low-density a-InGaZnO4 (ρ = 5.24 g/cm³), O atom (bonded to 3 In and 1 Zn at 2.01 to 2.23 Å), quenched structure 4, no defects
functional: r²SCAN with semicore states
remark: such values missed their lab check; a learned potential made the glass
¹⁷O QCC (C_Q): 3.12 MHz

amorphous SiO2 with 4.1 OH per nm², tetrakis(dimethylamido)hafnium adsorbed on a full inhibitor layer of butylphosphonic acid (bound by BuPO3H2 + OH* → PC4H10O3* + H2O; 3.4 per nm²), 1.45 nm² cell
functional: transition-state theory on r²SCAN+rVV10
remark: not checked against measurements; one patch of a glass that a learned potential made; the slab has a lower form; with estimated vibrations
decadic logarithm of the molecular desorption rate constant in s⁻¹ at 150 °C: 12.3

dissociation of adsorbed CH2CHCHCH2 into adsorbed CH2CHCCH2 and H on Mo(110)
functional: optB88-vdW//rev-vdW-DF2
remark: the same calculation in rev-vdW-DF2 missed its lab check
forward barrier Ea,fwd, referenced to the adsorbed reactant: 0.38 eV
Ea,app (from the gas-phase reactant): -2.30 eV

baddeleyite-type HfO2, Ni dopant on a Hf site (Ni_{Hf}), charge +2, spin 1, about C1 symmetry, nucleus: O with 3 Hf at 2.14 to 2.20 Å, 2.58 Å from the atom with the most spin
functional: DD-PBE0 on HSE06 geometries
remark: a lower, rearranged state exists
Fermi contact hyperfine coupling a_iso of ¹⁷O: -23.5 MHz
A_dip(¹⁷O) (A∥ = A_iso + 2A_dip): -59.2 MHz
¹⁷O NQCC: -12.4 MHz
Voronoi atomic spin population ρ: 0.754 electrons

(0001) surface of β-Si3N4 bearing 6.0 NH2 and 6.0 NH per square nanometer, band of the wag of NH2 bonded to Hf and Si (the 3rd highest in wavenumber of 3 such; one mode per cell) at the reacting site before the step N-HfCl3* + NH3 → N-HfCl2(NH2)* + HCl (earlier: HfCl4 binds at N-H and loses Cl as HCl), simulation cell of 1.5 nm²
functional: rev-vdW-DF2
remark: not checked against measurements; less sure, as it couples to atoms that were held
infrared intensity per cell for polarization perpendicular to the surface: 12 km/mol

(0001)-oriented α-Al2O3 with its surface hydroxylated to 15.3 bridging OH per nm², Ta atom (in C8H24N4Ta; bonded to 4 N, and to O of the surface) of the adsorbed product of the step O-H* + Ta(NMe2)5 → O-Ta(NMe2)4* + HNMe2, θ = 0.73 nm⁻²
functional: r²SCAN+rVV10
remark: the product may have lower forms
distance from Ta to its nearest bonded N neighbour: 1.99 Å
d_max(Ta–N): 2.13 Å
adsorbate–surface Ta–O bond length: 1.87 Å
height above the topmost non-hydrogen atom of the adsorbate-free surface: 2.3 Å

reaction Ru(tmm)(CO)3* → Ru(CH2C(CH)CH2)(CO)3* + H* on Ru(0001), tmm: trimethylenemethane
functional: harmonic transition-state theory on RPBE//rev-vdW-DF2
remark: a ligand is bound by another atom than usual
log10 of the backward rate constant in site⁻¹ s⁻¹ at 300 °C and unit coverages: 2.8

O2 on the bare (111) surface of bixbyite Y2O3, 0.52 intact molecules per nm²
functional: r²SCAN+rVV10
remark: not checked against measurements
energy of adsorption, negative when adsorption is favorable: -0.34 eV

gaseous tetrakis(diethylamido)hafnium (Hf(NEt2)4), N atom (bonded to 2 C and Hf; one of 4 alike), in the isolated-molecule limit
functional: r²SCAN on r²SCAN+rVV10 geometries
N Bader charge (ground state): -1.29 e
QTAIM charge of N in the presence of the core hole, including the hole's charge: -1.20 e
CLS_max − CLS_min for N 1s over like atoms (initial state): 0.20 eV

Mn + Zr system (two neutral atoms in free space), lowest electronic state found, head-on collision, vs. center-of-mass energy
functional: scalar-relativistic CCSD(T)
remark: not checked against measurements
distance of closest approach at 100 eV: 0.996 Å
distance of closest approach at 300 eV: 0.797 Å
distance of closest approach at 1000 eV: 0.586 Å
distance of closest approach at 3000 eV: 0.406 Å